{"compound": "bare hexagonal La2O3(0001)", "system": "surface O atom (bonded to 3 La, and to Si of the adsorbate; 0.7 Å above the adsorbate-free surface's top heavy atom; one of 2 alike) beside reacted Si2Cl6 (split into Cl4Si2 (on La and O) and 2 × Cl (on La)), coverage 0.83 per nm²", "method": "PBEsol ΔSCF on r2SCAN+rVV10 geometries", "remark": "its lab check passed, but had no case like this; the substrate's O line converged slowly; other products may be lower; a little less sure, as it converged slowly", "ΔBE(O 1s) vs. the substrate peak [eV]": 2.00}